Formula; Case; Functional; Remark; E_HOMO − E_vac of the slab before reaction [eV]; E_LUMO (slab, before reaction, vs. vacuum) [eV]; E_HOMO of the reacted slab (E_vac = 0, any gas product removed) [eV]
amorphous SiO2 with 4.1 × 10¹⁴ F atoms/cm²; etch step (*O)3SiF + HF(g) + H2O(g) → (*O)2SiF2 + *OH + H2O(g) (HF breaking the Si-O back bond, with H2O as the proton's relay), at the Si atom initially bonded to one F (1.56 Å) and three O (1.61, 1.62, 1.64 Å), 1.64 Å bond cleaved, 1.45 nm² surface cell; r2SCAN+rVV10; "one edge is a state of the slab's back; one patch of a glass that a learned potential made; one site of one small amorphous model; the surface is metastable, as it has a lower form"; -8.84; -2.35; -8.90